Simulation summary

Calculations on Nb2CN in I4/mmm with r2SCAN yield a density of states within about 0.4 eV of the Fermi level of 0.422 states/eV per atom and an energy relative to the P4/nmm order of -13.88 meV/atom. With LDA, we obtain for Ti2CO in R-3m (in the Hf2CO lattice) a density of states within about 0.2 eV of the Fermi level of 0.522 states/eV per atom and a mean Fermi velocity of 3.117 10⁵ m/s. Calculations on BaSr2Ti3O9 in P-3m1 ((0001) in-plane biaxial strain of +1.5%) with HSE06 yield a theoretical smallest direct gap of 3.317 eV. Calculations on HfO2 in P42/nmc (under 4 GPa) with r2SCAN yield a static dielectric constant of 65.2. Measurements on HfO2 (phase not stated) find a static permittivity of 25 (gate dielectric). With r2SCAN, we obtain for CuZn3SbO6 in R-3c a theoretical band gap of 0.00 eV. With r2SCAN, we obtain for NbWAl in P-6m2 a density of states at the Fermi level of 0.632 states/eV per atom and a mean Fermi velocity of 4.561 10⁵ m/s. With PBEsol, we obtain for TiP in P-6m2 a density of 4.271 g/cm³, a mean distance to the nearest neighbour of 2.500 Å, a lattice constant a of 3.321 Å, a lattice constant c of 3.210 Å and a shortest distance from Ti to another atom of 2.500 Å. In experiments on TiP (P63/mmc), the density is 4.27 g/cm³ (X-ray). Calculations on Pb2TiTaO6 in P4/mmm with vdW-DF-cx yield a density of states within about 0.2 eV of the Fermi level of 0.291 states/eV per atom. Calculations on Pb2ZrTiO6 in R3m with r2SCAN (remark: doubtful: it includes the strain energy of another functional's geometry) yield a formation energy of -2.68 eV/atom. Calculations on a sheet of Ga3N3H2 with PBEsol (remark: doubtful) yield an electron affinity of 1.12 eV. Calculations on Sn2PbSi in Pmm2 with PBEsol (remark: doubtful: it includes the strain energy of another functional's geometry) yield a formation energy of 0.24 eV/atom. Calculations on AgCuGeSe3 in Cm with PBEsol (remark: doubtful: it includes the strain energy of another functional's geometry) yield a formation energy of -0.17 eV/atom. With r2SCAN, we obtain for SrPbTi2O6 in P4/mmm (at 9 GPa) a lattice constant a of 3.864 Å, a lattice constant c of 7.735 Å, a density of 6.994 g/cm³, a mean distance to the nearest neighbour of 2.088 Å, a shortest distance from O to its first shell of neighbours of 1.920 Å and a longest distance from O to its first shell of neighbours of 1.947 Å. Calculations on MoVS4 in P-6m2 (under 1.5 GPa) with LDA (remark: doubtful) yield a volume of 15.9 Å³/atom. With PBEsol, we obtain for BaPbSn2O6 in Amm2 ((001) in-plane biaxial strain of -0.5%) (remark: without LO-TO splitting) a highest zone-center phonon frequency of 707 cm-1. With rev-vdW-DF2, we obtain for SnGeSSe in Pm a shortest distance from Se to its first shell of neighbours of 2.616 Å and a longest distance from Se to its first shell of neighbours of 2.809 Å. Calculations on InGaS2 in P3m1 with PBE+D3(BJ) yield a volume of 23.9 Å³/atom. Calculations on SnGeTe2 in Imma with PBEsol yield a volume of 28.5 Å³/atom. Calculations on ZrCl4 in P2/c (under 6 GPa) with HSE06@PBE yield a theoretical smallest direct gap of 4.602 eV. Calculations on Hf2ZrTiSi4 in Pm (+1.6% biaxial strain in the (010) plane) with TPSS yield a density of states within about 0.2 eV of the Fermi level of 0.286 states/eV per atom. With PBEsol, we obtain for VMo2GeSi5 in I4mm a density of states within about 0.2 eV of the Fermi level of 0.276 states/eV per atom. Calculations on WMoN2 in R3 with r2SCAN (remark: doubtful: it includes the strain energy of another functional's geometry) yield a formation energy of -0.37 eV/atom. With r2SCAN, we obtain for Ni3Cu3Sn2 in R-3m a density of states within about 0.2 eV of the Fermi level of 0.415 states/eV per atom. With PET-OMat-S (machine-learned potential), we obtain for Pb6SeS5 in C2/m ((010) in-plane biaxial strain of +0.75%) a volume of 27.8 Å³/atom.